Computed values

SbAl₂PAs₂ in I4̄m2, #119, P = 2 GPa by revPBE -> density of states within about 0.2 eV of the Fermi level 0.334 states/eV per atom
HfTiSe₄ in Cmmm, #65, +1.5% [100] uniaxial strain by r²SCAN -> density of states within about 0.2 eV of the Fermi level 0.077 states/eV per atom, energy relative to the unstrained cell 2.310 meV/atom, uniaxial stress, positive in tension 2.105 GPa
NbCrN in P4/nmm, #129 by WC -> density of states within about 0.2 eV of the Fermi level 0.390 states/eV per atom
VMoN₂ in P3̄m1, #164, +2% [0001] uniaxial strain by r²SCAN -> density of states within about 0.2 eV of the Fermi level 0.488 states/eV per atom, mean Fermi velocity 4.916 10⁵ m/s, energy relative to the unstrained cell 8.207 meV/atom, uniaxial stress, positive in tension 14.29 GPa
LaRu₂Ge₂ in I4/mmm, #139 by SCAN -> density of states within about 0.2 eV of the Fermi level 0.432 states/eV per atom
In₂Al₂AsSb₃ in R3m, #160 by GGA-PBE -> density of states within about 0.2 eV of the Fermi level 0.040 states/eV per atom
PtCo₃Si₄ in Amm2, #38 by GGA-PBE -> density of states within about 0.2 eV of the Fermi level 0.475 states/eV per atom, spin polarisation near the Fermi level -39.48 %, largest spin moment on one atom 0.593 μB
CoFe in Pm3̄m, #221 by rSCAN -> density of states within about 0.2 eV of the Fermi level 0.279 states/eV per atom, spin polarisation near the Fermi level -4.24 %, largest spin moment on one atom 3.167 μB [experiment: ordered moment = 3 μB (CuZn type, for Fe, ordered state)]
OsIrSe₄ in P2/m, #10 by r2SCAN+rVV10 -> density of states within about 0.2 eV of the Fermi level 0.944 states/eV per atom
Li2AuP in P63/mmc, +1.2% biaxial strain in the (0001) plane by GGA-PBEsol -> density of states within about 0.2 eV of the Fermi level 0.076 states/eV per atom, energy relative to the unstrained cell 3.137 meV/atom, mean in-plane stress, positive in tension 2.687 GPa
B2 NiGa, keeping the NiAl lattice by GGA-PBEsol -> density of states within about 0.2 eV of the Fermi level 0.425 states/eV per atom, mean Fermi velocity 7.372 10⁵ m/s, largest spin moment on one atom 0.000 μB
HfWCN in Pmn2₁, #31 by r²SCAN -> density of states within about 0.2 eV of the Fermi level 0.632 states/eV per atom
V₂SSe₃ in P3m1, #156 by PBE+D3(BJ) -> density of states within about 0.2 eV of the Fermi level 0.509 states/eV per atom, spin polarisation near the Fermi level -37.14 %, largest spin moment on one atom 0.775 μB
VReS₂Te₂ in P6̄m2, #187, biaxially strained by +1.5% in the (0001) plane by r2SCAN+rVV10 -> density of states within about 0.2 eV of the Fermi level 0.597 states/eV per atom
TaNb₂N₃ in Immm, #71 by DFT-LDA -> density of states within about 0.2 eV of the Fermi level 0.466 states/eV per atom
V₂SiGe in Pmmm, #47 by r²SCAN -> density of states within about 0.2 eV of the Fermi level 0.675 states/eV per atom